DFT results

Task: estimate the r²SCAN+rVV10 result for LaCsSi$_{2}$Te$_{2}$O$_{12}$ [No. 147].
Answer: magnetic moment 0.00 μB per atom

Task: estimate the r2SCAN result for Ir$_{3}$Sc$_{2}$Ca$_{4}$O$_{4}$ [No. 139].
Answer: magnetic moment 0.00 μB per atom

Q: What does r2SCAN give for LaAsP$_{4}$ [No. 11]?
A: The magnetic moment is 0.00 μB per atom.

Q: What does r2SCAN give for NiMg$_{4}$O$_{5}$ [No. 43]?
A: The magnetic moment is 0.00 μB per atom.

Q: What does r2SCAN give for Al$_{5}$Na$_{3}$Se$_{8}$ [No. 89]?
A: The magnetic moment is 0.00 μB per atom.

Task: estimate the HSE06+D3 result for YTlSe$_{2}$ [No. 166].
Answer: magnetic moment 0.00 μB per atom

Task: estimate the r2SCAN result for Nb$_{8}$Li$_{23}$O$_{32}$ [No. 8] (remark: the magnetic order is undecided).
Answer: magnetic moment 0.02 μB per atom

Q: What does r²SCAN+rVV10 give for SrCuN [P4/mmm]?
A: The magnetic moment is 0.00 μB per atom.

Task: estimate the r2SCAN result for SnSc$_{23}$Se$_{24}$S$_{24}$ [No. 1].
Answer: magnetic moment 0.00 μB per atom

Task: estimate the r²SCAN+rVV10 result for InPb$_{5}$Cs$_{6}$Br$_{18}$ [No. 1].
Answer: magnetic moment 0.00 μB per atom

Q: What does r2SCAN give for TiTaO$_{7}$P [No. 7]?
A: The magnetic moment is 0.00 μB per atom.

Task: estimate the r2SCAN result for Zr$_{2}$LaN$_{4}$ [No. 62].
Answer: magnetic moment 0.13 μB per atom

Q: What does r²SCAN+rVV10 give for AgLiKSbSe$_{4}$ [No. 82]?
A: The magnetic moment is 0.00 μB per atom.

Q: What does r2SCAN give for Zr$_{8}$N$_{9}$ [No. 194]?
A: The magnetic moment is 0.00 μB per atom.

Task: estimate the r2SCAN result for Ca$_{2}$BaO$_{3}$ [No. 164].
Answer: magnetic moment 0.00 μB per atom

Task: estimate the HSE06 result for InScAu$_{2}$O$_{4}$ [No. 164].
Answer: magnetic moment 0.00 μB per atom